Simulation summary

We ran r²SCAN on Li3Sr2TaN4 (space group Pnnm, #58) and found that its wavenumber of the most intense infrared band is 617 cm-1, its intensity of the strongest infrared line is 1676 km/mol, its total infrared intensity is 8071 km/mol and its highest longitudinal-optic (LO) polar mode frequency is 823 cm-1.
When Cs3W2Cl9 (space group P63/mmc, #194) is calculated with r²SCAN+U+rVV10 and HSE06, the wavenumber of the most intense infrared band is 301 cm-1, the intensity of the strongest infrared line is 366 km/mol, the total infrared intensity is 1082 km/mol and the highest longitudinal-optic (LO) polar mode frequency is 320 cm-1.
When K2Se2 (potassium diselenide) (space group P-62m, #189) is calculated with r²SCAN+rVV10 and r²SCAN, the wavenumber of the most intense infrared band is 143 cm-1, the intensity of the strongest infrared line is 93.0 km/mol, the total infrared intensity is 250 km/mol and the highest longitudinal-optic (LO) polar mode frequency is 177 cm-1.
When LaScTeO6 (space group P-31c, #163) is calculated with r²SCAN, the wavenumber of the most intense infrared band is 405 cm-1, the intensity of the strongest infrared line is 1635 km/mol, the total infrared intensity is 7819 km/mol and the highest longitudinal-optic (LO) polar mode frequency is 726 cm-1.
When EuMnSbF (space group P4/nmm, #129) is calculated with PBEsol+U, the wavenumber of the most intense infrared band is 199 cm-1, the intensity of the strongest infrared line is 321 km/mol, the total infrared intensity is 1044 km/mol and the highest longitudinal-optic (LO) polar mode frequency is 317 cm-1.
We ran r²SCAN on La4Cu6MgS10 (space group P-1) and found that its wavenumber of the most intense infrared band is 199 cm-1, its intensity of the strongest infrared line is 1333 km/mol, its total infrared intensity is 8263 km/mol and its highest longitudinal-optic (LO) polar mode frequency is 341 cm-1.
We ran r²SCAN and HSE06 on AgMgRuF6 (space group P-31c, #163) and found that its wavenumber of the most intense infrared band is 437 cm-1, its intensity of the strongest infrared line is 941 km/mol, its total infrared intensity is 2115 km/mol and its highest longitudinal-optic (LO) polar mode frequency is 574 cm-1.
We ran r²SCAN+U and HSE06 on FeV3O8 (space group Cm, #8) and found that its wavenumber of the most intense infrared band is 471 cm-1, its intensity of the strongest infrared line is 3571 km/mol, its total infrared intensity is 16112 km/mol and its highest longitudinal-optic (LO) polar mode frequency is 1004 cm-1.
We ran r²SCAN+U and HSE06 on MnFe(PO4)2 (space group Pmn21, #31) and found that its wavenumber of the most intense infrared band is 1029 cm-1, its intensity of the strongest infrared line is 1433 km/mol, its total infrared intensity is 12051 km/mol and its highest longitudinal-optic (LO) polar mode frequency is 1226 cm-1.
When CsNiCl3 (cesium nickel chloride) (space group P63/mmc, #194) is calculated with r²SCAN+U+rVV10 and HSE06, the wavenumber of the most intense infrared band is 197 cm-1, the intensity of the strongest infrared line is 219 km/mol, the total infrared intensity is 510 km/mol and the highest longitudinal-optic (LO) polar mode frequency is 281 cm-1.
When La2NTeF (space group I-4m2) is calculated with r²SCAN, the wavenumber of the most intense infrared band is 284 cm-1, the intensity of the strongest infrared line is 2624 km/mol, the total infrared intensity is 4969 km/mol and the highest longitudinal-optic (LO) polar mode frequency is 524 cm-1.
We ran r²SCAN on La3Bi5O12 (space group I-43m, #217) and found that its wavenumber of the most intense infrared band is 368 cm-1, its intensity of the strongest infrared line is 5604 km/mol, its total infrared intensity is 18440 km/mol and its highest longitudinal-optic (LO) polar mode frequency is 631 cm-1.
When melilite-type Er2Be2GeO7 is calculated with r²SCAN, the wavenumber of the most intense infrared band is 780 cm-1, the intensity of the strongest infrared line is 1201 km/mol, the total infrared intensity is 8587 km/mol and the highest longitudinal-optic (LO) polar mode frequency is 1030 cm-1.
When rucklidgeite (PbBi2Te4) is calculated with r²SCAN+rVV10 and r²SCAN, the wavenumber of the most intense infrared band is 59 cm-1, the intensity of the strongest infrared line is 2903 km/mol, the total infrared intensity is 3668 km/mol and the highest longitudinal-optic (LO) polar mode frequency is 141 cm-1.
We ran r²SCAN on CsSiB3O7 (space group Pna21, #33) and found that its wavenumber of the most intense infrared band is 1231 cm-1, its intensity of the strongest infrared line is 2164 km/mol, its total infrared intensity is 9738 km/mol and its highest longitudinal-optic (LO) polar mode frequency is 1548 cm-1.
When CaCu2O3 (space group Pmmn) is calculated with PBEsol+U, the wavenumber of the most intense infrared band is 376 cm-1, the intensity of the strongest infrared line is 1425 km/mol, the total infrared intensity is 3332 km/mol and the highest longitudinal-optic (LO) polar mode frequency is 647 cm-1.